Calculated properties

Calculations on Cs2LiCmI6 [Fm-3m] with r2SCAN+rVV10 yield an average Bader volume per Cs atom of 43.0 Å^3, an average Bader volume per Li atom of 4.1 Å^3, an average Bader volume of Cm of 20.9 Å^3 and an average Bader volume per I atom of 52.4 Å^3.

With r2SCAN, we obtain for InPt6Ti [P4/mmm] an average Bader volume per Ti atom of 8.7 Å^3, an average Bader volume per Pt atom of 17.2 Å^3 and an average Bader volume per In atom of 13.0 Å^3.

With r2SCAN, we obtain for LaSbO4 [P21/c] an average Bader volume per La atom of 18.3 Å^3, an average Bader volume per Sb atom of 9.1 Å^3 and an average Bader volume per O atom of 13.8 Å^3.

Calculations on Y2LaTe4 [Cmcm] with r2SCAN+rVV10 yield an average Bader volume per La atom of 24.5 Å^3, an average Bader volume per Y atom of 16.6 Å^3 and an average Bader volume per Te atom of 43.4 Å^3.

Calculations on K2BaNpSe4 [P2/m] with r2SCAN+rVV10 yield an average Bader volume per K atom of 22.5 Å^3, an average Bader volume per Ba atom of 27.4 Å^3, an average Bader volume per Np atom of 21.3 Å^3 and an average Bader volume per Se atom of 41.4 Å^3.

Calculations on Al5CoLa [P4/mmm] with r2SCAN yield an average Bader volume per La atom of 21.5 Å^3, an average Bader volume per Co atom of 29.4 Å^3 and an average Bader volume per Al atom of 15.7 Å^3.

Calculations on NiCo6Fe [Amm2] with r2SCAN yield an average Bader volume per Fe atom of 10.3 Å^3, an average Bader volume per Co atom of 10.8 Å^3 and an average Bader volume per Ni atom of 11.1 Å^3.

With r2SCAN+U, we obtain for MnBi12O20 [C2] an average Bader volume per Bi atom of 19.9 Å^3, an average Bader volume per Mn atom of 8.5 Å^3 and an average Bader volume per O atom of 14.2 Å^3.

Calculations on PuAgBa2O6 [C2/m] with r2SCAN+U yield an average Bader volume per Ag atom of 16.3 Å^3, an average Bader volume per Ba atom of 23.8 Å^3, an average Bader volume per Pu atom of 12.8 Å^3 and an average Bader volume per O atom of 13.9 Å^3.

Calculations on CeTl3Sb3Se8 [R-3m] with r2SCAN+rVV10 yield an average Bader volume per Tl atom of 30.8 Å^3, an average Bader volume per Ce atom of 19.7 Å^3, an average Bader volume per Sb atom of 22.3 Å^3 and an average Bader volume per Se atom of 33.0 Å^3.

Calculations on PtPd4MgAs [P4/mmm] with r2SCAN yield an average Bader volume per Mg atom of 5.3 Å^3, an average Bader volume per Pd atom of 17.4 Å^3, an average Bader volume per Pt atom of 21.2 Å^3 and an average Bader volume per As atom of 14.1 Å^3.

Calculations on Rh2RuCo [P4/mmm] with r2SCAN yield an average Bader volume per Co atom of 10.6 Å^3, an average Bader volume per Ru atom of 13.3 Å^3 and an average Bader volume per Rh atom of 14.3 Å^3.

Calculations on Rb7O2Cl3 [I4/mmm] with r2SCAN+rVV10 yield an average Bader volume per Rb atom of 29.1 Å^3, an average Bader volume per O atom of 19.2 Å^3 and an average Bader volume per Cl atom of 42.8 Å^3.

With r2SCAN, we obtain for InAu3Y [Pmmn] an average Bader volume per Y atom of 15.4 Å^3, an average Bader volume per Au atom of 23.4 Å^3 and an average Bader volume per In atom of 19.8 Å^3.

With r2SCAN, we obtain for CoNb3B7 [Cmcm] an average Bader volume per Nb atom of 11.8 Å^3, an average Bader volume per Co atom of 8.8 Å^3 and an average Bader volume per B atom of 7.9 Å^3.

Calculations on CuLaGe2 [Cmcm] with r2SCAN yield an average Bader volume per La atom of 22.3 Å^3, an average Bader volume per Cu atom of 14.7 Å^3 and an average Bader volume per Ge atom of 21.8 Å^3.